First-principles data

When the reaction Hf(OtBu)4 → Hf(OtBu)3* + OtBu* (Hf(OtBu)4 = tetrakis(tert-butoxo)hafnium) on Ru(0001) surface covered by a quarter monolayer of oxygen on hcp sites in a (2×2) pattern (supercell area of 1.76 nm²) is calculated with RPBE//r2SCAN+rVV10 (remark: r2SCAN+rVV10 missed its lab check on barriers; the saddle covers only part of the step; the saddle may be that of another motion), the ETS − E(separated reactants) is 3.07 eV.
We ran HSE06-D3(BJ)//r2SCAN+rVV10 on the reaction Mo(MeCp)(CO)2(NO) → Mo(MeCp)(CO)(NO)* + CO (Mo(MeCp)(CO)2(NO) = dicarbonyl(methylcyclopentadienyl)(nitrosyl)molybdenum) at a full inhibitor layer of acetic acid (bound by AcOH + OH* → C2H3O2* + H2O; 3.4 per nm²) on amorphous SiO2 with 4.1 OH per nm² (1.45 nm² cell) (remark: not checked against measurements; an unconfirmed saddle; one patch of a glass that a learned potential made; the slab has a lower form) and found that its ETS − E(separated reactants) is 1.28 eV, its activation barrier relative to the adsorbed state is 2.05 eV and its change in transition-state energy due to the inhibitor (inhibited − uninhibited, most favorable site on each) is 0.50 eV.
When the reaction [CH3S]* + HfCl4 → Cl* + [CH3S]HfCl3 at a full inhibitor layer of methanethiol (bound by MeSH + OH* → CH3S* + H2O; 3.3 per nm²) on amorphous HfO2 with 6.7 OH per nm² (1.19 nm² cell) is calculated with optB88-vdW//r2SCAN+rVV10 (remark: not checked against measurements; from a constrained structure, not a true saddle; one patch of a glass that a learned potential made; the constraint may raise the top; the products lie above the transition state), the ETS − E(separated reactants) is -0.48 eV.
When the reaction [C6H6N]* + Hf(MeCp)2Me2 → Me* + [C6H6N]Hf(MeCp)2Me (Hf(MeCp)2Me2 = dimethylbis(methylcyclopentadienyl)hafnium) at a full inhibitor layer of aniline (bound by aniline → C6H6N* + ½ H2; 5.4 per nm²), less one molecule per cell, on bare Cu(111) slab (supercell area of 1.48 nm²) is calculated with r2SCAN+rVV10 (remark: not checked against measurements; a higher saddle may lie on the way; a lower path may exist; a surface atom is drawn up, over an unknown barrier; an inhibitor lifts off the surface, over an unknown barrier; an unconfirmed saddle), the ETS − E(separated reactants) is 2.04 eV and the activation barrier relative to the adsorbed state is 2.72 eV.